With SCAN, we obtain for GeSe [#72] (remark: doubtful: it includes the strain energy of another functional's geometry) a total energy with respect to the NaCl-type structure of 88.48 meV atom⁻¹.
Calculations on PbSe [Cmcm] with PET-OMat-S (machine-learned potential) (remark: doubtful: it includes the strain energy of another functional's geometry) yield a total energy with respect to the NaCl-type structure of 49.96 meV atom⁻¹.
Calculations on wurtzite MgO with rigid-ion Morse (force field) yield a total energy with respect to the NaCl-type structure of 135.4 meV atom⁻¹.
With WC, we obtain for LiCl [#194] a total energy with respect to the NaCl-type structure of 102.0 meV atom⁻¹.
With PW91, we obtain for wurtzite AlN [P63mc] (remark: doubtful: it includes the strain energy of another functional's geometry) a total energy with respect to the NaCl-type structure of -183.4 meV atom⁻¹.
With DFT-PBEsol, we obtain for BaS [#194] (started as wurtzite) a total energy with respect to the NaCl-type structure of 128.8 meV atom⁻¹.
Calculations on CsCl-type AgBr [#221] with PW91 (remark: doubtful: it includes the strain energy of another functional's geometry) yield a total energy with respect to the NaCl-type structure of 191.5 meV atom⁻¹.
Calculations on SrO [#194] (started as wurtzite) with rigid-ion Morse (force field) yield a total energy with respect to the NaCl-type structure of 152.3 meV atom⁻¹.
With DFT-r2SCAN, we obtain for GeTe [P63/mmc] a total energy with respect to the NaCl-type structure of 62.64 meV atom⁻¹.
With DFT-r2SCAN, we obtain for GeS [#194] (remark: doubtful: it includes the strain energy of another functional's geometry) a total energy with respect to the NaCl-type structure of 99.74 meV atom⁻¹.
Calculations on CsCl-type PbTe with RPBE (remark: doubtful: it includes the strain energy of another functional's geometry) yield a total energy with respect to the NaCl-type structure of 260.1 meV atom⁻¹.
Calculations on ScN [P-6m2] with DFT-PBEsol yield a total energy with respect to the NaCl-type structure of 526.3 meV atom⁻¹.
Calculations on SnTe [#194] (started as wurtzite) with AM05 (remark: doubtful: it includes the strain energy of another functional's geometry) yield a total energy with respect to the NaCl-type structure of 139.4 meV atom⁻¹.
With PET-MAD-S 1.6 (machine-learned potential), we obtain for chlorargyrite (AgCl) (started as P21/m) a total energy with respect to the NaCl-type structure of -0.88 meV atom⁻¹.
With revPBE, we obtain for LuS [F-43m] (remark: doubtful: it includes the strain energy of another functional's geometry) a total energy with respect to the NaCl-type structure of 295.3 meV atom⁻¹.
Calculations on CsCl [#194] with SevenNet-l3i5 (machine-learned potential) yield a total energy with respect to the NaCl-type structure of 53.17 meV atom⁻¹.
Calculations on YN [#194] (started as wurtzite) with DFT-PBE yield a total energy with respect to the NaCl-type structure of 87.75 meV atom⁻¹.
With SevenNet-0+D3(BJ) (machine-learned potential), we obtain for wurtzite LiBr [#186] a total energy with respect to the NaCl-type structure of 27.73 meV atom⁻¹.
With DFT-r2SCAN, we obtain for zinc-blende CdTe [#216] a total energy with respect to the NaCl-type structure of -169.8 meV atom⁻¹.
Calculations on SnSe [#221] with PET-OMAD-S (machine-learned potential) yield a total energy with respect to the NaCl-type structure of 211.2 meV atom⁻¹.
Calculations on wurtzite LiF [#186] with SevenNet-0 (machine-learned potential) yield a total energy with respect to the NaCl-type structure of 7.31 meV atom⁻¹.
Calculations on zinc-blende NbN with SCAN (remark: doubtful: it includes the strain energy of another functional's geometry) yield a total energy with respect to the NaCl-type structure of 224.4 meV atom⁻¹.
Calculations on TiC [#194] with GFN1-xTB (tight binding) yield a total energy with respect to the NaCl-type structure of 189.7 meV atom⁻¹.
With DFT-r2SCAN, we obtain for B2 NaCl [#221] (remark: doubtful: it includes the strain energy of another functional's geometry) a total energy with respect to the NaCl-type structure of 153.9 meV atom⁻¹.